According to PET-OMAD-S (machine-learned potential), Cu2CdSnSe3Te (space group Ama2) has a transverse sound velocity vt of the polycrystalline aggregate of 1.767 km/s and a θD from elastic constants of 201.4 K. At the SevenNet-l3i5 (machine-learned potential) level, monoclinic Pt3ZnPbSb (space group No. 11) (remark: doubtful: it relaxed to a cell whose proportions differ from the given one's by over 8%) shows a mean atomic volume of 20.3 Å³/atom. According to r²SCAN, tetragonal AgCu2PTe4 (space group No. 121) has a D_calc of 5.963 g cm⁻³, an average nearest-neighbor distance of 2.573 Å, a cell length a of 6.138 Å, a cell parameter along the c axis of 11.47 Å and a mean bond length between the Te site and its 4 nearest neighbours of 2.606 Å. At the PBEsol level, Zn2GeSiN4 (space group I-4) shows an average electron effective mass of 0.25 m0. According to r²SCAN, monoclinic PdCdCu3 (space group No. 15) has an average DOS within approximately ±0.2 eV of the Fermi level of 0.292 states/eV per atom. According to PBEsol, orthorhombic Mn2B2Ga (space group No. 65) has a D_calc of 7.483 g cm⁻³, an average nearest-neighbor distance of 1.995 Å, a cell length a of 2.888 Å, a unit-cell edge length b of 11.02 Å, a cell parameter along the c axis of 2.807 Å and a mean bond length between the Ga site and its 2 nearest neighbours of 2.278 Å. According to r2SCAN+D3(BJ), monoclinic C16H12Se2 (space group No. 4) has a mean atomic volume of 10.8 Å³/atom. According to PBEsol, rhombohedral Ni4CoCu3O8 (space group No. 166) (on the lattice of Pd4CoCu3O8) has an average nearest-neighbor distance of 1.875 Å and a mean bond length between the Ni site and its 2 nearest neighbours of 1.831 Å. At the MACE-MPA-0 (machine-learned potential) level, tetragonal Sc2Pd3ZnSi4 (space group No. 115) shows a formation energy per atom of -0.68 eV per atom. At the LDA+SOC level, YbPd2Pt (space group P4/mmm) (+0.8% biaxial strain in the (001) plane) shows an average electron speed at the Fermi level of 0.657 10⁵ m/s, a strain-induced change in total energy of 1.193 meV/atom and an average in-plane normal stress (+ tensile, − compressive) of 1.594 GPa. According to PET-OMat-S (machine-learned potential), trigonal Hf6AlGaN (space group No. 156) has a K0 of 127 GPa. According to HISS, monoclinic SrCr2O5 (space group No. 11) (on the lattice of SrV2O5) (remark: doubtful) has a maximum spin magnetic moment on a single atom of 1.663 μB. At the r2SCAN+D3(BJ) level, SbB2NAs2 (space group Imm2) (at 2 GPa) shows an average DOS within approximately ±0.2 eV of the Fermi level of 0.218 states/eV per atom. At the r²SCAN level, rhombohedral PbTl2MoWO8 (space group No. 160) shows an average electron effective mass of 2.26 m0. According to PBEsol+DMFT, Ca3VN3 (space group Cmcm) has a maximum dynamically screened moment of a d shell in the paramagnetic state of 0.049 μB and a max. d-shell μ_inst of 1.516 μB. According to DD-RSH-CAM, monoclinic C6H2F4 (space group No. 14) (at 2 GPa) has a calculated energy gap of 6.92 eV.